orthorhombic iridium monosilicide (IrSi) (space group Pnma), He bound to the Si vacancy, He next to 6 Ir and 2 Si | DFT-r2SCAN | vibrational energy ħω of He in the fixed host (lowest of three modes) 37 meV | vibrational energy ħω of He in the fixed host (middle of three modes) 47 meV | vibrational energy ħω of He in the fixed host (highest of three modes) 55 meV